DFT results

We ran SevenNet-l3i5 (machine-learned potential) on Mg$_2$GaAl$_3$O$_8$ in R3m (+2.4% biaxial strain parallel to (10$\bar{1}$0), zero out-of-plane strain) and found that its energy relative to the unstrained cell is 14.34 meV/atom and its mean in-plane stress, positive in tension is 9.140 GPa.
When Pd$_2$BiTe in P$\bar{6}$m2 (-1.2% uniaxial strain parallel to [1$\bar{1}$00]) is calculated with MACE-MPA-0 (machine-learned potential), the energy relative to the unstrained cell is 0.566 meV/atom and the uniaxial stress, positive in tension is -0.659 GPa.